Computed values

Formula	System	Functional	Remark	Result
amorphous In-Zn-O with In:Zn = 1:3	O atom (bonded to 1 In and 3 Zn at 1.91 to 2.08 Å), defect-free, melt-quenched sample 3	HSE06 on r2SCAN geometries	such values missed their lab check; a learned potential made the glass; the sign means little, as η is near 1	¹⁷O NMR quadrupolar coupling parameter C_Q -1.89 MHz
amorphous In-Ga oxide (In:Ga = 3:1)	O atom (bonded to 4 In; 3.49 Å from the defect) at interstitial H (charge -1; as a hydroxyl; nearest metals In at 2.6 Å, In at 2.6 Å, In at 3.2 Å, Ga at 3.2 Å and In at 3.3 Å)	r²SCAN	such values missed their lab check; a learned potential made the glass; it may ionize in a larger cell; metals trap two of the electrons, and in HSE06 such forms are almost never as stable as charge +1	¹⁷O NMR quadrupolar coupling parameter C_Q -1.65 MHz; quadrupolar asymmetry 0.88